Computed values

Tb2Co2In [Cmmm], (111) surface
functional: r²SCAN
work function φ: 3.8 eV

LiMgPd$_2$ [No. 225], (331) surface plane
functional: r²SCAN
work function φ: 3.8 eV

Th$_2$Ge [No. 140], (111) surface plane
functional: r²SCAN
work function φ: 3.2 eV

Zr$_2$Ta$_3$Ge$_4$ [No. 62], (101) surface plane
functional: r²SCAN
work function φ: 4.0 eV

Nb$_5$Mo [No. 12], (40-1) surface plane
functional: r²SCAN
work function φ: 4.3 eV

SrPt$_5$Si$_2$ [No. 71], (121) surface plane
functional: r²SCAN
work function φ: 4.3 eV

Fe$_3$Ir [No. 225], (311) surface plane
functional: r²SCAN
work function φ: 4.1 eV

Rh3SnB [I4/mcm], (100) surface
functional: r²SCAN
work function φ: 4.3 eV

half-Heusler ScPdSb, (100) surface plane
functional: r²SCAN
work function φ: 3.7 eV

Cu$_3$Au$_4$ [No. 139], (103) surface plane
functional: r²SCAN
work function φ: 4.8 eV

LaNi$_3$Cu$_2$ [No. 191], (11-20) surface plane, spin-restricted
functional: GGA-PBEsol
work function φ: 3.9 eV

Zr4Ir2N [Fd-3m], (100) surface
functional: r²SCAN
work function φ: 3.4 eV

CaRh$_3$B$_2$ [No. 191], (21-31) surface plane
functional: r²SCAN
work function φ: 3.7 eV

Ge$_3$SbTe$_6$ [No. 11], (20-1) surface plane
functional: r2SCAN+rVV10
work function φ: 4.9 eV

Mg$_4$Ag$_5$In [No. 166], (11-20) surface plane
functional: r²SCAN
work function φ: 4.2 eV

BaIrIn$_2$ [No. 63], (010) surface plane
functional: r²SCAN
work function φ: 2.0 eV

Y$_3$Cu$_{11}$ [No. 71], (013) surface plane
functional: r²SCAN
work function φ: 3.4 eV

Nb3Be3Ga2 [Cmcm], (130) surface
functional: r²SCAN
work function φ: 4.5 eV

Ti3AuN [Pm-3m], (110) surface
functional: GGA-PBEsol
work function φ: 3.0 eV

Ca$_2$Rh$_3$Si$_5$ [No. 72], (121) surface plane
functional: r²SCAN
work function φ: 3.0 eV

YRuIn$_5$ [No. 123], (113) surface plane
functional: r²SCAN
work function φ: 4.0 eV

CrGa4 [Im-3m], (111) surface, no spin
functional: r²SCAN
work function φ: 4.3 eV

ZrZnGa2 [P4/mmm], (111) surface
functional: r²SCAN
work function φ: 4.5 eV

Fe$_4$Co [No. 139], (105) surface plane
functional: r²SCAN
work function φ: 4.9 eV

Sc$_2$TiN$_3$ [No. 71], (001) surface plane
functional: r²SCAN
work function φ: 2.4 eV

ZrMoGe [Pnma], (001) surface
functional: r²SCAN
work function φ: 4.2 eV

Hf$_6$FeGa$_2$ [No. 189], (10-10) surface plane, spin-restricted
functional: GGA-PBEsol
work function φ: 4.2 eV

Nb$_2$CAs MAX phase, (10-12) surface plane
functional: r²SCAN
work function φ: 3.5 eV

Ti4Cu2In5 [P2/m], (100) surface
functional: r²SCAN
work function φ: 4.4 eV

BaAg$_3$Zn$_2$ [No. 191], (11-21) surface plane
functional: r2SCAN+rVV10
work function φ: 3.3 eV

Hf2MnSi2 [C2/m], (20-1) surface
functional: r²SCAN
work function φ: 3.7 eV

Mn4C [Pm-3m], (310) surface
functional: r²SCAN
work function φ: 4.1 eV